At the r2SCAN meta-GGA level, B6P [R-3m] shows a mean static permittivity of 7.6, a mean polar phonon of 63 meV and a mean phonon of 85 meV.